{"formula": "cubic CoMn28", "sg": "#217", "xc": "LDA", "remark": "doubtful", "N(E) within ~0.4 eV of E_F [states/eV per atom]": 1.480, "spin polarization around the Fermi energy [%]": 9.11, "maximum spin magnetic moment on a single atom [μB]": 2.939}
{"formula": "Sr3AsSb", "sg": "Pmmn", "xc": "HSE", "heat of formation [eV atom⁻¹]": -1.22}
{"formula": "monoclinic Al3Ru8Ti5", "sg": "#10", "case": "Va_Ti^0 (next to 8 Ru), 32-atom cell, from the pure elements", "xc": "PET-OMat-S (machine-learned potential)", "formation energy [eV]": 4.75}
{"formula": "rhombohedral AlIn6P7", "sg": "#160", "case": "Va_P^0 (site 5 of 7), 42-atom cell", "xc": "HSE", "remark": "doubtful: the run may have ended in a false, metastable or unconverged electronic or spin state", "theoretical width of the largest electronic gap close to E_F [eV]": 0.465, "theoretical E_LUMO − E_HOMO [eV]": 0.000, "total spin moment m_s of the cell [μB]": 0.500, "maximum spin magnetic moment on a single atom [μB]": 0.084}